According to DFT-PBEsol, NaEuO2 (R-3m) has a PBEsol Eg of the non-f bands at the Hubbard-I valence of 3.8 eV.
According to PBEsol+U+V, NaFe(TeO3)2 (P21/c) (element: Fe) has a mean Hubbard parameter U from linear-response calculations of 6.31 eV, an average metal–ligand intersite Hubbard V from linear response of 1.10 eV and a d-orbital contribution to the valence band maximum from PBEsol+U+V of 3 %.